DFT results

Task: estimate the rev-vdW-DF2//r²SCAN+rVV10 result for the reaction [C4H10O3P]* + Mo(CO)6 → [C4H10O3P]Mo(CO)5* + CO at a full inhibitor layer of butylphosphonic acid (bound by BuPO3H2 + OH* → PC4H10O3* + H2O; 3.4 per nm²) on a-SiO₂ (4.1 OH/nm²) (cell footprint 1.45 nm²) (remark: not checked against measurements; an unconfirmed saddle; one patch of a glass that a learned potential made; the slab has a lower form).
Answer: transition-state energy relative to the separated reactants 0.84 eV and reaction barrier from the adsorbed state 1.49 eV